Computed values

formula  case  theory  WBI(In–O_carboxyl)  In-N(amine) bond order (Wiberg)  lowest In–OH2 Wiberg bond index  largest Wiberg index between indium and any aqua ligand
[In(C2H4NO2)(H2O)4]2+ in water  octahedral, singlet, ligand bound by 1 amine N and 1 carboxyl O; ligand, in any protonation state: glycinate  ωB97M-V/SMD//B3LYP-D4 with no outer waters  0.40  0.38  0.30  0.32